DFT results

Formula, Space group, Case, Functional, Remark, Result
AgZn4, C2/m, "(100) surface, 11.8 Å film", DFT-PBEsol, -, surface energy per unit area 0.87 J/m²
Ca2CdAsSb, Cmc21, "(1 0 0) surface plane, 8.8 Å slab", WC, doubtful: it includes the strain energy of another functional's geometry, surface energy per unit area 0.89 J/m²
Ca2Zn2SiGe, P-6m2, "(11-20) surface plane, 4.2 Å slab", DFT (LDA), doubtful: it includes the strain energy of another functional's geometry, surface energy per unit area 1.15 J/m²
Nb2WSe2Te4, P3m1, "neutral Nb vacancy defect (VNb) (site 2 of 2), simulation box of 36 atoms", hybrid DFT (HSE06), -, density of states within about 0.4 eV of the Fermi energy 0.342 states/eV per atom
AuCu2In4, -, "(100) film, about 11 Å thick (on the ordered crystal's own axes), with Sn for the outermost In", vdW-DF2, -, density of states within about 0.2 eV of the Fermi energy 0.438 states/eV per atom
CdHgS2, P-4m2, "(100) surface, 18.6 Å film", hybrid DFT (HSE06), -, calculated Eg 1.51 eV
Ti2Cu3Al, P63/mmc, -, MACE-MPA-0 (machine-learned potential), without LO-TO splitting, ω_max(Γ) 372 1/cm
Cs2LiAgBr3Cl, P4mm, -, DFT (r2SCAN), -, conduction-band effective mass 0.35 m_e
Ti4Co3, R-3, "neutral Ti vacancy defect (VTi) (next to 7 Co and 7 Ti), 28-atom supercell, Ti-rich conditions", DFT-PBEsol, -, defect formation enthalpy ΔHf 0.22 eV
Li2BrI, I-42d, -, HSEsol, -, calculated Eg 5.30 eV
Ni2Sn, P63/mmc, "(10-10) surface plane, 11.0 Å slab", HISS, doubtful: it includes the strain energy of another functional's geometry, surface energy per unit area 1.97 J/m²
UCdO4, R-3m, "Tl dopant on a Cd site (TlCd), substituted fraction x = 1/4", PBEsol+SOC, "doubtful: the moment doesn't fit the electron count, so bands are partly filled on this k-mesh", total spin magnetic moment of the cell 0.856 Bohr magnetons; maximum site-projected spin moment 0.280 Bohr magnetons; maximum on-site orbital magnetic moment (absolute value) 0.010 Bohr magnetons
Cs2SrSnGeSe4, Cm, -, SevenNet-0 (machine-learned potential), -, average volume per atom 35.8 Å3/atom
SrCaPt8B2, P-31m, "neutral Pt vacancy (13-fold site), 36-atom cell, from the pure elements", N12, doubtful: it includes the strain energy of another functional's geometry, defect formation enthalpy ΔHf 2.06 eV
tolbachite (CuCl2), -, "free-standing 2D crystal, 3L", rev-vdW-DF2, -, net magnetization 0.31 μB/atom
Be2Sn2P3As, C2, "Si dopant on a Sn site (SiSn), substituted fraction x = 1/12", DFT (r2SCAN), -, ΔE_sub -0.28 eV